DFT results

Calculations on CaSeF6 (space group R-3) with HSE06 yield a theoretical minimum direct energy gap of 6.02 eV, a theoretical E_g^SOC of 5.85 eV and a theoretical direct band gap with SOC of 5.90 eV.
Calculations on LiPbAuS2 (space group P2/c) with HSE06 yield a theoretical minimum direct energy gap of 2.04 eV, a theoretical E_g^SOC of 0.90 eV and a theoretical direct band gap with SOC of 1.81 eV.
With HSE06, we obtain for NaNb2PS10 (space group C2/c) a theoretical minimum direct energy gap of 2.54 eV and a theoretical E_g^SOC of 2.53 eV.
Calculations on Fr2WOCl5 (space group I4mm) with HSE06 yield a theoretical minimum direct energy gap of 2.76 eV.
Calculations on K2Sc2SnS6 (space group C2/m) with HSE06 yield a theoretical minimum direct energy gap of 2.69 eV, a theoretical E_g^SOC of 2.16 eV and a theoretical direct band gap with SOC of 2.68 eV.
Calculations on TlCuPu2Se4 (space group Cmcm) with HSE06 yield a theoretical minimum direct energy gap of 1.40 eV.
With HSE06, we obtain for Tl2CuHgI6 (space group C2/m) a theoretical minimum direct energy gap of 1.23 eV and a theoretical E_g^SOC of 1.07 eV.
With GW (G0W0@r2SCAN), we obtain for La2Ti4O11 (space group C2/c) a theoretical minimum direct energy gap of 5.26 eV, a Z factor at the valence band edge of 0.75, a renormalisation factor Z at the conduction-band minimum of 0.74, a theoretical E_g^SOC of 5.22 eV and a theoretical direct band gap with SOC of 5.26 eV.
With r2SCAN+rVV10, we obtain for BaSn2P2 (space group P42mc) a theoretical minimum direct energy gap of 1.16 eV and a theoretical E_g^SOC of 1.04 eV.
With HSE06, we obtain for C14H10F2O4S2 (space group P-1) a theoretical minimum direct energy gap of 3.28 eV and a theoretical E_g^SOC of 3.22 eV.
With r2SCAN+U, we obtain for AcCrO4 (space group I41/amd) a theoretical minimum direct energy gap of 0.55 eV and a theoretical E_g^SOC of 0.55 eV.
Calculations on TbLuCu2O2Se2 (space group P4mm) with HSE06 (remark: 4f levels left out) yield a theoretical minimum direct energy gap of 2.28 eV.